Calculated properties

* Fe$_3$Ni$_4$Pt (R-3m), neutral Fe on the Pt site, 32-atom cell: DFT (r2SCAN) average displacement of first-nearest-neighbor atoms away from the defect site -0.040 Å, maximum host-atom displacement 0.051 Å
* eta-carbide-type Cu$_3$OTi$_3$, Ge-for-Cu substitution (12-fold site), 1 in 12: hybrid DFT (HSE06) (remark: doubtful: the average over energy may be far from the value at the Fermi level itself, and can even change the other way) density of states within about 0.4 eV of the Fermi energy 0.600 states/eV per atom
* MnPd$_8$V$_2$ (C2/m), (100) facet, 13.2 Å film: hybrid DFT (HSE06) (remark: doubtful: the cells may be in different spin or electronic states, so their differences needn't come from the stated change) density of states within about 0.2 eV of the Fermi energy 0.268 states/eV per atom, spin polarization near the Fermi level 8.87 %
* BaRhAg2In4 (R-3m), (11-20) surface, 11.5 Å film: hybrid DFT (HSE06) (remark: doubtful) density of states within about 0.2 eV of the Fermi energy 0.331 states/eV per atom
* Cs2SnBr2Cl4 (I4/mmm), I substituting for Br, 1 in 8: rVV10 (remark: doubtful: it includes the strain energy of another functional's geometry) substitution energy 0.52 eV
* C$_5$Y$_4$ (Pbam): DFT (r2SCAN) a-axis length 6.595 Å, b 11.97 Å, lattice constant c 3.670 Å
* MoTaW$_2$ (P4mm), neutral vacancy on the Mo sublattice, 32-atom cell: DFT (r2SCAN) average displacement of first-nearest-neighbor atoms away from the defect site -0.039 Å, maximum host-atom displacement 0.057 Å
* Cl$_3$FeK (C2/m): DFT-PBEsol Debye characteristic temperature from elastic data 176.0 K
* BaFe$_2$O$_8$P$_2$ (R-3), Sn-for-P substitution, 25% Sn: DFT (r2SCAN) total spin moment m$_s$ of the cell 17 Bohr magnetons, max. atomic spin moment m$_s$ 3.781 Bohr magnetons
* YIrGa (Pnma), (001) surface, 11.5 Å film: HSE03 density of states within about 0.2 eV of the Fermi energy 0.565 states/eV per atom
* CaI$_2$ (R-3m), nanosheet, 4 layers: HSE06+D3 electron affinity χ 2.50 eV
* Ba3Au2Ge4 (C2/m): PET-OMat-S (machine-learned potential) min. optical phonon freq. at Γ (imag. as negative) 39.32 cm⁻¹
* AuLaS$_2$ (R-3m), Cd-for-Au substitution, 1 in 7: N12-SX calculated width of the largest electronic gap close to E$_F$ 1.840 eV, calculated gap between the highest occupied and lowest unoccupied levels 0.541 eV, total spin moment m$_s$ of the cell 1 Bohr magnetons, max. atomic spin moment m$_s$ 0.228 Bohr magnetons
* AuCsTe (Pmma), (001) facet, 14.5 Å film: DFT (r2SCAN) ionisation energy 3.58 eV
* NiPtZr$_2$ (Pmn2$_1$): DFT-PBEsol polycrystalline transverse sound velocity 2.018 km/s, Debye characteristic temperature from elastic data 261.2 K
* A15 V3Pd (Pm-3n): r²SCAN+SOC density of states within about 0.4 eV of the Fermi energy 1.276 states/eV per atom